According to r2SCAN+rVV10, SrSn2Te3 (strontium tin telluride) (#71) has an elastic modulus c44 of 5.7 GPa, an elastic modulus c55 of 54.0 GPa and an elastic modulus c66 of 12.9 GPa. At the DFT-r2SCAN level, the In-Sn compound In6Sn (#148) shows a maximum ρλ over the transport axes of 9.83 ×10⁻¹⁶ Ω m². According to DFT-r2SCAN, PaFeAsN (#129) has a total DOS at the Fermi energy calculated with SOC of 0.21 per eV per atom. At the DFT-r2SCAN level, HoWB4 (holmium tungsten boride) (#55) shows an energy spacing of the two uppermost valence bands of 0.00 eV. According to DFT-HSE06, C9H15N9OZn (Cc) has a calculated band-gap energy of 6.0 eV. At the DFT-r2SCAN level, Li3PmTb2S6 (C2/m) shows a formation energy per atom of -2.1 eV/atom. According to r2SCAN+rVV10, LaInSe2 (lanthanum indium selenide) (#38) has a formation energy per atom of -1.6 eV/atom. According to DFT-r2SCAN, Ca2ZnRhO6 (calcium zinc rhodium oxide) (#14) has an effective mass of electrons at an angle of 27° to [101] of 1.6 mₑ, an electron effective mass along b of 2.7 mₑ and an effective mass of electrons at an angle of 9° to [10−1] of 3.5 mₑ.